compound & symmetry & theory & formation enthalpy [eV per atom] & measured \\
\hline
ordered Cd$_{0.4}$Zn$_{0.6}$O & Cmc2$_1$ & r2SCAN & -1.4 & - \\
Sc$_3$Ge & Pnma & r2SCAN & -0.6 & - \\
SiS$_3$ & P2$_1$/c & r2SCAN+rVV10 & -0.5 & - \\
silver bromide & P-42$_1$m & r2SCAN+rVV10 & -0.4 & AgBr (Fm-3m): formation enthalpy -23.78 kcal/mol (298.15 K) \\
Sm4SeS3 & C2/m & r2SCAN & -2.3 & - \\
CuFeSc$_2$O$_5$ & P6$_3$/mmc & r2SCAN+U & -2.7 & - \\
Ga$_2$SnO$_3$ & C2/m & r2SCAN+rVV10 & -1.7 & - \\
CuAlSn$_2$O$_6$ & P4$_2$/mnm & r2SCAN+rVV10 & -1.8 & - \\
ScIn$_3$Se$_6$ & Pm & r2SCAN+rVV10 & -1.0 & - \\
ScSbO4 & P2/c & r2SCAN & -2.6 & - \\
MnNi$_4$Al$_6$ & Immm & PBEsol & -0.5 & - \\
Rh$_2$Si & Fm-3m & PBEsol & -0.7 & - \\
HgThMoSe$_6$ & P-62c & r2SCAN+rVV10 & -0.6 & - \\
Zn$_2$O(CN$_2$) & C2/c & r2SCAN+rVV10 & -0.6 & - \\
VSiO$_3$ & C2/c & r2SCAN+U & -2.7 & - \\
Ba$_3$Si$_2$B$_6$O$_{16}$ & P-1 & r2SCAN & -3.0 & - \\
B1 strontium telluride & - & r2SCAN & -2.0 & - \\
YNiNbO5 & Pbam & r2SCAN+U & -2.9 & - \\
AuSe2 & P2/c & optB86b-vdW & 0.0 & - \\
CaYNiF7 & P21 & r2SCAN+U & -3.7 & - \\
InNbTe3 & Pnma & r2SCAN+rVV10 & -0.4 & - \\
ZnNbF$_6$ & P-1 & r2SCAN+U & -3.0 & - \\
SbI2Cl & P-1 & r2SCAN+rVV10 & -0.6 & - \\
CuSc$_2$Te$_2$F$_4$ & P2$_1$/c & r2SCAN+rVV10 & -2.8 & - \\
manganese dioxide & Pbcn & r2SCAN & -2.0 & MnO2 (Braunstein): formation enthalpy -520 kJ/mol (298 K) \\
Mn$_2$Mo$_3$O$_8$ & P6$_3$mc & r2SCAN+U & -2.0 & - \\
CoSb$_2$Te$_5$ & P3 & r2SCAN+rVV10 & -0.1 & - \\
Al$_2$O(P$_2$O$_7$) & Imm2 & r2SCAN & -2.8 & AlPO4 (phase not stated): formation enthalpy -1733.8 kJ/mol (single crystal, 298 K) \\
Sr$_2$CoO$_3$Br & P2$_1$/m & r2SCAN+U+rVV10 & -2.3 & - \\
Th$_2$Mn$_3$Al & R-3m & r2SCAN & -0.2 & - \\
MoRh$_2$Cu & I-4m2 & r2SCAN & -0.1 & - \\
PdGaF$_7$ & P2$_1$/c & r2SCAN+rVV10 & -2.1 & - \\